Q: What does rev-vdW-DF2 give for SiH₂Cl₂* → SiHCl₂* + H* on Cl-precovered, Si-terminated Mo₃Si(110) (8.9 Cl/nm²) (1.35 nm² cell) (remark: this method missed its lab check on clean surfaces' barriers; the layer rearranges into a higher form than its reference, and a lower one may exist; the barrier may be too low, as DFT didn't follow the whole path)?
A: The reverse barrier referenced to the products adsorbed separately is 1.13 eV.

Q: What does optB88-vdW//rev-vdW-DF2 give for SiHCl₃* → SiHCl₂* + Cl* on Co-precovered Co/Si-terminated CoSi(100) (20.5 Co/nm²) (1.17 nm² cell) (remark: the same calculation in rev-vdW-DF2 missed its lab check on clean surfaces' barriers; an adsorbed state may be short-lived; further bonds break past the saddle)?
A: The reverse barrier referenced to the products adsorbed separately is 2.49 eV.

Task: estimate the rev-vdW-DF2 result for the reaction N2H4* → 2 NH2* on Ru(10-15) precovered with 2.2 tmm per nm² (1.35 nm² cell, tmm: trimethylenemethane) (remark: this method missed its lab check on clean surfaces' barriers; the layer has a lower arrangement that the search missed; counts from the reactant's rearranged layer; the search may have missed a lower arrangement of the layer).
Answer: reverse barrier referenced to the products adsorbed separately 2.97 eV and transition-state destabilization relative to the clean surface, both energies referenced to the gas (positive = less stable) 0.43 eV

Q: What does r2SCAN+rVV10//rev-vdW-DF2 give for the decomposition of surface-bound CH₃CH₂OH to surface-bound CH₃CHOH and H on Mo(110) with 10.7 coadsorbed CO per nm² (1.12 nm² cell) (remark: the same calculation in rev-vdW-DF2 missed its lab check on clean surfaces' barriers; includes a transfer of charge that depends on the cell, and is probably overstated)?
A: The reverse barrier referenced to the products adsorbed separately is 0.96 eV.

Task: estimate the r2SCAN+rVV10//rev-vdW-DF2 result for the reaction CH3C(C)NCCHN* → CH3C(C)NC* + HCN* on Al/Co-terminated CoAl(110) precovered with 2.2 I per nm² (0.91 nm² cell) (remark: the same calculation in rev-vdW-DF2 missed its lab check on clean surfaces' barriers; the energy of spin polarization is rev-vdW-DF2's; the barrier may be too high, as the path starts above the reactants' lowest state; the program warned about an electronic state; the slab's lower magnetic state isn't used).
Answer: reverse barrier referenced to the products adsorbed separately 2.30 eV

Q: What does rev-vdW-DF2 give for SiH₄* → SiH₃* + H* on NbSi₂(10-12), Si-terminated, 3.9 N(CH₃)₂ nm⁻² precoverage (1.53 nm² cell) (remark: this method missed its lab check on clean surfaces' barriers; the layer rearranges into a higher form than its reference, and a lower one may exist)?
A: The reverse barrier referenced to the products adsorbed separately is 0.56 eV and the transition-state destabilization relative to the clean surface, both energies referenced to the gas (positive = less stable) is 0.52 eV.

Task: estimate the r2SCAN+rVV10//rev-vdW-DF2 result for AlH(CH₃)₂(ads) → Al(CH₃)₂(ads) + H(ads) over Cp-precovered (3.7 per nm²) Al/Ni-terminated NiAl(110) (1.64 nm² cell) (remark: the same calculation in rev-vdW-DF2 missed its lab check on clean surfaces' barriers; an adsorbed state may be short-lived; the layer rearranges into a higher form than its reference, and a lower one may exist).
Answer: reverse barrier referenced to the products adsorbed separately 0.28 eV

Q: What does rev-vdW-DF2 give for the decomposition of surface-bound H₂O₂ to surface-bound OOH and H on Ir(111) with 2.9 coadsorbed CH₂CHCH₂ per nm² (1.03 nm² cell) (remark: this method missed its lab check on clean surfaces' barriers; an adsorbed state may be short-lived)?
A: The reverse barrier referenced to the products adsorbed separately is 0.66 eV.